{"formula": "OSiZr", "sg": "P4/nmm, No. 129", "xc": "DFT-r2SCAN", "magnetic moment per atom [Bohr magnetons per atom]": 0.00}
{"formula": "P2RbRh2", "sg": "I4/mmm, No. 139", "xc": "DFT-PBEsol", "smallest principal value of the phonon-limited resistivity tensor at room temperature [uOhm cm]": 13.76, "maximum-to-minimum directional resistivity ratio": 10.45, "ρph(77 K) from Ziman's resistivity formula [uOhm cm]": 2.44, "phonon-limited temperature coefficient of resistivity α (300 K) [% per K]": 0.39, "Drude relaxation time at room temperature [fs]": 20.9, "DFT-PBEsol intraband plasma frequency [eV]": 3.45}
{"formula": "KP8", "sg": "P-1, No. 2", "xc": "r2SCAN+rVV10", "ΔHf [eV/atom]": -0.17}
{"formula": "calcium phosphorofluoridate (CaPO3F)", "sg": "P2_1/m, No. 11", "xc": "DFT-r2SCAN", "remark": "without LO-TO splitting", "top zone-centre optical mode [cm-1]": 1194}
{"formula": "Al6B19N5O30", "sg": "R3m, No. 160", "xc": "DFT-r2SCAN", "wavenumber of the most intense infrared band in the 770–1250 cm⁻¹ region [cm-1]": 926, "relative contribution of the most intense infrared peak in the range 770–1250 cm⁻¹ to the total intensity of the whole spectrum [%]": 14, "IR intensity of the strongest mode between 770 and 1250 cm⁻¹ [km/mol per formula unit]": 8210, "total IR intensity per unit volume between 770 and 1250 cm⁻¹ [km/mol per Å³]": 105.98}
{"formula": "BaBe2O8P2", "sg": "P-3, No. 147", "xc": "DFT-r2SCAN", "total (electronic + ionic) dielectric constant": 8.2}
{"formula": "F6HgZn2", "sg": "P-31m, No. 162", "xc": "DFT-HSE06", "calculated smallest direct gap [eV]": 4.32}
{"formula": "GeHSc", "sg": "I4_1/amd, No. 141", "xc": "DFT-r2SCAN", "ΔHf [eV/atom]": -0.63}
{"formula": "AlInZnZr", "sg": "Pmmm, No. 47", "xc": "DFT-r2SCAN", "V/N [Å3/atom]": 18.4}
{"formula": "CdZnTe2", "sg": "P-4m2", "case": "temperature: 300, bands: hse06, carriers: electrons, doping: 19", "xc": "strained cells' levels (r2SCAN, without spin-orbit coupling)", "electron deformation potential [eV]": 6.1}
{"formula": "Cl5Cs2S", "sg": "P4/mmm, No. 123", "xc": "r2SCAN+rVV10", "magnetic moment per atom [Bohr magnetons per atom]": 0.00}
{"formula": "Hg2MgS4Zn", "sg": "P-4m2, No. 115", "xc": "DFT-r2SCAN", "theoretical density [g cm⁻³]": 5.49, "E_compound − E_competing phases [meV/atom]": 38, "atomisation energy per atom [eV/atom]": 2.74}
{"formula": "Nb2ReRh", "sg": "Fm-3m", "xc": "DFT-r2SCAN", "magnetic moment per atom [Bohr magnetons per atom]": 0.00}
{"formula": "F12Hg3Rb2Sn2", "sg": "C2/m, No. 12", "xc": "DFT-HSE06", "calculated energy band gap [eV]": 3.39}
{"formula": "NaAgAl", "sg": "Cmcm", "xc": "DFT-r2SCAN", "smallest principal value of the phonon-limited resistivity tensor at room temperature [uOhm cm]": 7.05, "maximum-to-minimum directional resistivity ratio": 6.58, "phonon-limited resistivity at 77 K from the Ziman formula (r2SCAN) [uOhm cm]": 1.88, "phonon-limited (1/ρ)(dρ/dT) at room temperature from r2SCAN [% per K]": 0.36, "r2SCAN Drude scattering time τ at room temperature [fs]": 13.9, "r2SCAN plasma frequency [eV]": 5.76}
{"formula": "LaRhSi3", "sg": "I4mm", "xc": "PBEsol, at 300 K with vibrations", "mean atomic volume at room temperature from the PBEsol functional with lattice vibrations [Å3/atom]": 17.77}
{"formula": "titanium(II) telluride (TiTe)", "sg": "P-6m2, No. 187", "xc": "rev-vdW-DF2", "ΔHf [eV/atom]": -0.66}
{"formula": "HgO3V", "sg": "P-1, No. 2", "xc": "r2SCAN+rVV10", "electron effective mass for density of states calculations [m0]": 3.00, "lightest principal electron mass [m0]": 0.84, "electron effective mass in the heaviest direction [m0]": 9.55, "energy of the next band above the CBM at the same k-point, relative to the CBM [eV]": 0.56, "valence-band DOS effective mass [m0]": 2.99, "lowest hole effective mass in any crystal direction [m0]": 0.44}
{"formula": "D019 InTi3", "sg": "P6_3/mmc, No. 194", "xc": "DFT-r2SCAN", "V/N [Å3/atom]": 18.0}
{"formula": "triclinic bismuth orthotantalate", "xc": "DFT-r2SCAN", "magnetic moment per atom [Bohr magnetons per atom]": 0.00}
{"formula": "Ac2Rh3Zn", "sg": "R-3m", "xc": "DFT-PBEsol", "ωln [meV]": 10.3, "λL (clean limit) [nm]": 60, "clean-limit coherence length [nm]": 1572, "electron–phonon coupling constant times mean square phonon energy [meV²]": 65}
{"formula": "K2Hg3Sn2F12", "sg": "C2/m", "case": "gap: HSE06, wavelength: 589, thickness: 500", "xc": "r2SCAN with independent particles and HSE06's gap", "polarization anisotropy of the absorption onset [eV]": 1.30, "α at λ = 589 nm [per μm]": 0.00, "electronic contribution to the relative permittivity at the independent-particle level": 3.20}
{"formula": "LiAsP2O7", "sg": "P21", "xc": "DD-r2SCANH with spin-orbit coupling", "Eg^dir − Eg (DD-r2SCANH) [eV]": 0.12}
{"formula": "LaTe5", "sg": "P4/nmm, No. 129", "xc": "r2SCAN+rVV10", "plasma frequency averaged over directions in the layer plane [eV]": 8.32}
{"formula": "Sr3Mg", "sg": "Pm-3m", "xc": "DFT-r2SCAN", "magnetic moment per atom [Bohr magnetons per atom]": 0.00}
{"formula": "silver plumbite (Ag2PbO2)", "sg": "C2/c, No. 15", "xc": "DFT-HSE06", "calculated energy band gap [eV]": 2.25}
{"formula": "HgIBr", "sg": "Pmmn", "xc": "r2SCAN+D4", "electron band mass [m0]": 0.25}
{"formula": "IrMgRh6", "sg": "Fm-3m, No. 225", "xc": "DFT-r2SCAN", "⟨ε2^inter⟩ (λ = 800–2500 nm)": 77.0, "average C_abs/V of a small sphere in water (λ = 700–1350 nm) [μm² per μm³]": 1.6, "average C_abs/V of a small sphere in water (λ = 400–700 nm) [μm² per μm³]": 8.9}
{"formula": "P8ZnZr7", "sg": "Fm-3m, No. 225", "xc": "DFT-r2SCAN", "theoretical density [g cm⁻³]": 5.35, "E_compound − E_competing phases [meV/atom]": 105, "atomisation energy per atom [eV/atom]": 5.57, "N(EF) [per eV per atom]": 0.47}
{"formula": "AsCs8F21Hf4", "sg": "P321, No. 150", "xc": "r2SCAN, of the electrons alone", "index of refraction (n)": 1.633, "refractive index anisotropy (Δn)": 0.224}
{"formula": "BaMg2SnGe", "sg": "P4/nmm", "case": "wavelength: 633, thickness: 10", "xc": "r2SCAN+rVV10", "lowest plasma energy Ep over electric-field directions [eV]": 0.40, "Ep,mid/Ep,max of the three principal plasma energies": 1, "reflectivity at 633 nm [%]": 43, "localized surface plasmon resonance quality factor −ε1/ε2 at 633 nm": 0.00, "CIELAB lightness": 74, "CIELAB red–green component": -2}
{"formula": "CdLi2S4Sn", "sg": "I-42m, No. 121", "xc": "DFT-r2SCAN", "maximum electromechanical coupling coefficient k_t² [%]": 1.3, "maximum longitudinal piezoelectric coefficient d33 [pC/N]": 5.2, "largest e33 over all crystal orientations [C m⁻²]": 0.26, "maximum longitudinal piezoelectric voltage coefficient [mV m/N]": 74.0, "dh [pC/N]": 0.0, "maximum shear-mode piezoelectric charge coefficient [pC/N]": 10.3}